First-principles data

crystal, symmetry, theory, volume-specific absorption cross-section σ_abs/V of a small sphere in H₂O (400–700 nm) [μm²/μm³], volume-specific absorption cross-section σ_abs/V of a small sphere in H₂O (700–1350 nm) [μm²/μm³]
Ti4ZnN2, Cmcm, r2SCAN, 15, 5.3
AuPd₂Y, P4/mmm, r2SCAN, 12, 3.4